Calculated properties

We ran HSE06 hybrid DFT on a magnesium-on-zirconium substitution (Mg<sub>Zr</sub>) in zircon (ZrSiO<sub>4</sub>) (remark: this charge state isn't settled) and found that its distance from the Mg atom to its nearest neighbour, O (charge -2) is 2.14 Å and its displacement of the Mg atom from the lattice site (charge -2) is 0.00 Å. When a magnesium-on-gallium substitution (Mg<sub>Ga</sub>) in IGZO (R3m, No. 160) is calculated with DD-RSH-CAM, the distance from the Mg atom to its nearest neighbour, O (charge +1) is 1.88 Å, the displacement of the Mg atom from the lattice site (charge +1) is 0.33 Å, the distance from the Mg atom to its nearest neighbour, O (charge 0) is 1.89 Å, the displacement of the Mg atom from the lattice site (charge 0) is 0.25 Å, the distance from the Mg atom to its nearest neighbour, O (charge -1) is 1.99 Å and the displacement of the Mg atom from the lattice site (charge -1) is 0.01 Å. We ran DD-RSH-CAM on interstitial Mg in cubic SrTiO3 (Pm-3m) and found that its distance from the Mg atom to its nearest neighbour, O (charge +2) is 1.90 Å and its distance from the Mg atom to its nearest neighbour, O (charge +1) is 1.90 Å. When interstitial Mg in ceria (CeO2) (Fm-3m) is calculated with HSE06 hybrid DFT (remark: this charge state isn't settled), the distance from the Mg atom to its nearest neighbour, O (charge +2) is 2.25 Å and the distance from the Mg atom to its nearest neighbour, O (charge +1) is 2.26 Å. We ran HSE06 hybrid DFT on Mg on Al's site in α-Al2O3 (R-3c) and found that its distance from the Mg atom to its nearest neighbour, O (charge +1) is 1.86 Å, its displacement of the Mg atom from the lattice site (charge +1) is 0.24 Å, its distance from the Mg atom to its nearest neighbour, O (charge 0) is 1.90 Å and its displacement of the Mg atom from the lattice site (charge 0) is 0.14 Å. When Mg on Y's site in cubic Y2O3 (Ia-3) (on the 24d site with 6 O neighbours at a mean 2.28 Å) is calculated with HSE06 hybrid DFT, the distance from the Mg atom to its nearest neighbour, O (charge +3) is 2.02 Å, the displacement of the Mg atom from the lattice site (charge +3) is 0.47 Å, the distance from the Mg atom to its nearest neighbour, O (charge +2) is 2.02 Å, the displacement of the Mg atom from the lattice site (charge +2) is 0.51 Å, the distance from the Mg atom to its nearest neighbour, O (charge +1) is 2.12 Å and the displacement of the Mg atom from the lattice site (charge +1) is 0.27 Å. When Mg on Dy's site in Dy2O3 (Ia-3) (on the 8a site with 6 O neighbours at a mean 2.28 Å) is calculated with r2SCAN meta-GGA, the distance from the Mg atom to its nearest neighbour, O (charge +1) is 2.03 Å, the displacement of the Mg atom from the lattice site (charge +1) is 0.34 Å, the distance from the Mg atom to its nearest neighbour, O (charge 0) is 2.13 Å and the displacement of the Mg atom from the lattice site (charge 0) is 0.14 Å. We ran HSE06 hybrid DFT on interstitial Mg in HfZrO4 (Cmmm) (remark: this charge state isn't settled) and found that its distance from the Mg atom to its nearest neighbour, O (charge +2) is 1.91 Å and its distance from the Mg atom to its nearest neighbour, O (charge -1) is 1.89 Å.